{"formula": "In2O3(111) (bixbyite, clean surface)", "case": "surface In atom (bonded to 5 O, and to Br of the adsorbate; 0.9 Å below the adsorbate-free surface's top heavy atom; one of 2 alike) beside reacted HBr (split into Br (on In) and H (on O)), 0.56 nm⁻² coverage", "xc": "PBEsol ΔSCF on r2SCAN+rVV10 geometries", "remark": "its lab check passed, but had no case like this; other products may be lower", "ΔEB(In 3d5/2) relative to the substrate line [eV]": 0.24}